First-principles data

Q: What does rVV10 give for trigonal TiVSTe3 (space group P3m1)?
A: The theoretical E_gap is 0.0 eV.

Task: estimate the r2SCAN result for orthorhombic Y2WCo2 (space group Immm).
Answer: theoretical E_gap 0.0 eV

Task: estimate the HSE06 result for orthorhombic W2Ti (space group Cmcm).
Answer: theoretical E_gap 0.0 eV

Q: What does sX-LDA give for Mg4ZnSe5 (space group R3m)?
A: The theoretical E_gap is 2.8 eV.

Q: What does r2SCAN give for LiNb13O33 (space group C2/m)?
A: The theoretical E_gap is 2.2 eV.

Task: estimate the HSE06 result for tetragonal WSe3 (space group P-421m).
Answer: theoretical E_gap 0.0 eV

Task: estimate the PBEsol result for orthorhombic CaSc2O4 (space group Pnma).
Answer: theoretical E_gap 3.4 eV

Task: estimate the HISS result for AuSnBi (space group P-43m).
Answer: theoretical E_gap 0.0 eV

Task: estimate the r²SCAN+D4 result for monoclinic C10H6O6 (space group C2/c).
Answer: theoretical E_gap 2.5 eV

Q: What does rVV10 give for monoclinic C4H4I2HgN2 (space group C2/c) (lattice fixed to that of C4H4Br2HgN2)?
A: The theoretical E_gap is 0.9 eV.

Task: estimate the HSE06 result for trigonal InGa5AsBi5 (space group P3m1).
Answer: theoretical E_gap 0.0 eV

Task: estimate the HSE06 result for rhombohedral In7P2As3Sb2 (space group R3m) (uniaxial strain ε = +1.5% along [0001]).
Answer: theoretical E_gap 0.0 eV

Q: What does LDA give for monoclinic Sc3As2Se (space group C2/m) (ordered, space group Immm)?
A: The theoretical E_gap is 0.0 eV.

Task: estimate the r2SCAN result for orthorhombic Ga2B3As3Sb2 (space group Imm2) (lattice fixed to that of Al2B3As3Sb2).
Answer: theoretical E_gap 0.0 eV

Q: What does LDA give for rhombohedral Re2CrMn3 (space group R-3m)?
A: The theoretical E_gap is 0.0 eV.

Task: estimate the r2SCAN result for orthorhombic W2MoCo3 (space group Pmm2) (biaxially strained by -1.2% in the (010) plane).
Answer: theoretical E_gap 0.0 eV

Task: estimate the OFR2 result for orthorhombic Hf3Pd4Si4 (space group Immm).
Answer: theoretical E_gap 0.0 eV

Q: What does HSE06 give for rhombohedral Bi8Te3 (space group R-3m) (under 2 GPa pressure)?
A: The theoretical E_gap is 0.0 eV.

Q: What does HSE06 give for LiNbO3-type ZnTiO3 (space group R3c) (+3.6% uniaxial strain along [0001])?
A: The theoretical E_gap is 4.6 eV.
Experimentally, unstrained ZnTiO3 (R-3) has a band gap of 3.1 eV.

Task: estimate the r²SCAN+D3(BJ)-ATM result for monoclinic ZrSnSSe3 (space group Cm) (biaxially strained by +1.6% in the (100) plane).
Answer: theoretical E_gap 0.0 eV

Task: estimate the HSE06 result for γ-GeTe (space group Pnma).
Answer: theoretical E_gap 0.6 eV
Measurements on GeTe (R3m) find an optical gap of 0.8 eV (crystalline, approximate absorption edge, probably Burstein-shifted above the true gap).

Task: estimate the r²SCAN+D3(BJ) result for Na2Ba2UO2S4 (space group P-1).
Answer: theoretical E_gap 1.4 eV

Task: estimate the PBEsol result for orthorhombic AgIn3Sb3 (space group Fmm2) (lattice fixed to that of CuIn3Sb3).
Answer: theoretical E_gap 0.0 eV

Task: estimate the PBEsol result for cubic SnSTe (space group F-43m).
Answer: theoretical E_gap 0.0 eV